Rh_Ta in a-Ta39Al14N47, mean over sites; r2SCAN meta-GGA (remark: not checked against measurements; a learned potential made the glass; some hops don't start from their lowest state; only 2 sites gave a value; sites were chosen for an easy hop of the host's atom); vacancy binding energy, Eb, with a neighbouring Ta vacancy (positive if attractive): -1.06 eV; activation energy of the vacancy hop relative to that of Ta itself (difference in barriers minus vacancy binding): 0.87 eV
free-standing (111) slab of polar orthorhombic (Pca21) HfO2 with 2 cation layers, polar axis c, in-plane lattice relaxed, with areas as cut, bare, faces named by its polarization as cut; r2SCAN+rVV10 (remark: not checked against measurements; the film left that phase as it relaxed, and what it became depends on the search); mean cation–O bond length for 3-coordinate O on the negatively polarized surface: 2.11 angstrom; average Bader charge of O bonded to 3 cations at the negative polar face: -1.31 e; mean cation–O bond length for 4-coordinate O on the negatively polarized surface: 2.16 angstrom; average Bader charge of O bonded to 4 cations at the negative polar face: -1.34 e
an isolated pair of neutral Si and Ge atoms, lowest electronic state found; scalar-relativistic r2SCAN; ε_HOMO(R = 0.5 Å): -4.39 eV; ε_HOMO(R = 0.6 Å): -7.43 eV; ε_HOMO(R = 0.7 Å): -7.45 eV; ε_HOMO(R = 0.8 Å): -7.60 eV; ε_HOMO(R = 0.9 Å): -7.71 eV; ε_HOMO(R = 1 Å): -7.79 eV
perovskite CaTiO3 with 2 substitutional Ta_Ti and 1 V_Ca in 8 formula units, lowest arrangement found, stress-free, space group P1, pseudocubic axes a ≤ b ≤ c; DFT-LDA (remark: not checked against measurements; includes local shifts around the defects); mean Ti polar displacement ⟨ua⟩: 0.015 angstrom; polar displacement parallel to b averaged over titanium sites: 0.016 angstrom; site-averaged Ti polar displacement δc: 0.075 angstrom
α-cristobalite SiO2(101) with 4.9 single silanols per nm², C atom (in C4H9AlO; bonded to H, O and 2 C) of the adsorbed product of the step O-AlMe(OiPr)* + H → O-Al(OiPr)(CH2)* + H2 (earlier: AlMe2(OiPr) monomer binds at O-H and loses Me as CH4), coverage 0.61 per nm²; HSE06 ΔSCF on r2SCAN+rVV10 geometries (remark: not checked against measurements; the product may have lower forms); shift in carbon 1s binding energy from that of carbon bonded to H, O and 2 C in an isolated AlMe2(OiPr) molecule: -0.13 eV
reaction Ru(chd)(CO)2* → Ru(CO)2* + chd* on Al-terminated RuAl(100), chd: 1,3-cyclohexadiene; optB88-vdW//rev-vdW-DF2 (remark: this method puts whole depositions too far uphill); reaction energy relative to isolated adsorbed species, without coadsorbate interactions: -0.43 eV
non-crystalline In–Ga–Zn oxide with [In]:[Ga]:[Zn] = 1:1:2, O atom (bonded to 1 In, 1 Ga and 2 Zn; to 1 Ga and 2 Zn without the defect; 3.09 Å from the defect) at an O vacancy holding one H (charge +1; as H on metal; the missing O was bonded to 1 In and 2 Zn; nearest metals Zn at 1.8 Å, In at 2.0 Å, Zn at 2.8 Å, Zn at 2.9 Å and Zn at 3.0 Å); r2SCAN meta-GGA (remark: such values missed their lab check; a learned potential made the glass); ¹⁷O quadrupolar coupling constant C_Q: 2.87 MHz; EFG asymmetry parameter η: 0.61
bcc Mo(100) roughened by 0.5 monolayer of its own atoms on random lattice sites and then under a thin melt-quenched MoO3 layer, layer of 43 atoms per nm², mean of 2 samples, 159 Å² surface cell; r2SCAN meta-GGA (remark: a learned potential made the layer; the bare face reconstructs in this cell); average Mo(ads)–Mo(substrate) bond distance: 2.94 angstrom; mean Mo-O nearest-neighbour distance for bonds between added atoms and the substrate: 2.11 angstrom
intermetallic NiAl (space group Pm-3m), freestanding 1.73-nm-thick (111)-oriented thin film, 21 atomic layers, both faces Al-terminated, 300 K, current along [10-1]; PBEsol on rescaled r2SCAN geometries (remark: not checked against measurements); ballistic conductance per unit width: 16.1 G₀/nm; G_ballistic/A: 0.721 ×10¹⁵ S/m²; ratio of ballistic conductance per cross-sectional area to that of the bulk: 0.699; conductivity ratio σ/σ_bulk assuming equal, constant relaxation times: 0.601
GaN (space group P63mc), wurtzite structure, in shear on (11-22) along [-1-123], other stresses relaxed; r2SCAN meta-GGA; effective elastic constant of the slowest sound wave at shear strain γ = 24.5%: 13.3 GPa
elementary step TiI4* + AlH2* → AlH2I* + TiI3* on the Al-terminated (110) surface of γ-TiAl; harmonic transition-state theory on RPBE//rev-vdW-DF2 (remark: a bond is so stretched that an adsorbate may be little more than its pieces; may include the slab's own magnetism; the path may rise further; only an estimate, as no saddle converged); log10 of the reverse reaction rate per site in s⁻¹ at unit coverages and 300 °C: 0.4
SiH2Cl2/C54-TiSi2(111) (Si termination, N(CH3)2 precoverage 3.7 nm⁻²), 1.36 nm² cell; rev-vdW-DF2 (remark: an adsorbed state may be short-lived; it may split as it lands); net adsorbate charge (Bader partitioning of the electron density): -0.01 e; change in surface work function after adsorption: 0.21 eV; highest harmonic wavenumber of the adsorbate: 2217 cm⁻¹
perovskite CaTiO3:La,Ga (4 La_Ca + 4 Ga_Ti per 8 f.u.), one quasi-random cell, stress-free, space group P1; r2SCAN+rVV10 (remark: not checked against measurements); mean Ca–X distance (X = bonded atom): 2.517 angstrom; shortest bond distance involving calcium: 2.339 angstrom; Ca effective coordination number: 7.8; maximum Ca displacement from the ideal position: 0.27 angstrom; mean La–X distance (X = bonded atom): 2.563 angstrom; shortest bond distance involving lanthanum: 2.345 angstrom
perovskite SrTiO3:La,Al (1 La_Sr + 1 Al_Ti per 4 f.u.), lowest arrangement found, (001) film clamped to the lattice of LaNiO3, space group P2, pseudocubic axes a ≤ b; DFT (PBEsol) (remark: the same calculation in PBEsol on the r2SCAN+rVV10 structure missed its lab check; for one orientation of the dopants); optical dielectric constant along the a axis: 5.65; electronic dielectric constant ε∞ along b: 5.79; optical dielectric constant along the c axis: 5.67
Cu2O(100) with 5.6 bridging OH/nm² (model of native copper oxide), reaction O-H* + HfCp2Cl2 → O-Hf(C5H5)Cl2* + CpH (HfCp2Cl2 = dichlorobis(cyclopentadienyl)hafnium), 1.43 nm² cell, gas at 10 Pa; transition-state theory on rev-vdW-DF2//r2SCAN+rVV10 (remark: this method missed its lab check on sticking probabilities; with estimated vibrations); lg(k/s⁻¹) for the reaction starting from the adsorbed state, 250 °C: 1.6
amorphous indium-zinc oxide (1:1 In:Zn), Zn atom (bonded to 4 O; 3.43 Å from the defect) at an O vacancy holding one H (charge +1; as H on metal; the missing O was bonded to 4 In; nearest metals In at 2.1 Å, In at 2.1 Å, In at 2.4 Å, In at 2.5 Å and In at 3.6 Å); r2SCAN meta-GGA (remark: such values missed their lab check; a learned potential made the glass); ⁶⁷Zn quadrupole coupling C_Q (eQV_zz/h): 13.9 MHz; EFG asymmetry parameter η: 0.62